DFT results

SrCaCu2Sb2 (space group P-3m1) / r²SCAN / atomic volume 25 Å^3/atom
BaMgZn intermetallic (space group P-62m, No. 189) / r²SCAN / atomic volume 31 Å^3/atom
MgCuAl intermetallic (space group Amm2, No. 38) / r²SCAN / atomic volume 16 Å^3/atom
hafnium antimonide (Hf2Sb) (space group I4/mmm, No. 139) / r²SCAN / atomic volume 22 Å^3/atom
Sc3CBi (space group Cmcm, No. 63) / r²SCAN / atomic volume 20 Å^3/atom
thallium silver neptunium sulfide (Tl3AgNp2S6) (space group C2/m, No. 12) / r2SCAN+rVV10 / atomic volume 25 Å^3/atom
Mg5Rh4In intermetallic (space group P4/mmm, No. 123) / r²SCAN / atomic volume 16 Å^3/atom
NpCo2GeC (space group Cmcm) / r²SCAN / atomic volume 14 Å^3/atom
CaIrBN (space group P4/nmm, No. 129) / r²SCAN / atomic volume 13 Å^3/atom
Ba5Ca6 intermetallic (space group Immm, No. 71) / r²SCAN / atomic volume 55 Å^3/atom
sodium plutonium telluride (NaPu2Te3) (space group Immm, No. 71) / r2SCAN+rVV10 / atomic volume 32 Å^3/atom
SrLa3Pd8 intermetallic (space group P3m1, No. 156) / r²SCAN / atomic volume 20 Å^3/atom
Sr3AuZn (space group Pmmn) / r²SCAN / atomic volume 36 Å^3/atom
KCePo2 (space group R-3m) / r2SCAN+rVV10 / atomic volume 40 Å^3/atom
ordered ZrAs0.75P0.25 (space group R-3m, No. 166) / r²SCAN / atomic volume 20 Å^3/atom
Ni2RhPd intermetallic (space group Pmmm, No. 47) / r²SCAN / atomic volume 13 Å^3/atom
potassium silver bromide (KAgBr4) (space group C2/c, No. 15) / r2SCAN+rVV10 / atomic volume 31 Å^3/atom
C10H24AlNO (space group P-1, No. 2) / r2SCAN+rVV10 / atomic volume 8 Å^3/atom
Ba2Pd2In intermetallic (space group C2/c, No. 15) / r²SCAN / atomic volume 28 Å^3/atom
KBi2SbO6 (space group R3, No. 146) / r²SCAN / atomic volume 16 Å^3/atom
potassium sodium neptunium oxide (K3NaNp2O9) (space group P-3m1, No. 164) / r²SCAN / atomic volume 16 Å^3/atom
Sr2Ru2CP2 (space group C2/m, No. 12) / r²SCAN / atomic volume 19 Å^3/atom
niobium tin telluride (Nb12Sn3Te) (space group Pmmm, No. 47) / r²SCAN / atomic volume 19 Å^3/atom
Fr2B2S5 (space group Cmcm) / r2SCAN+rVV10 / atomic volume 31 Å^3/atom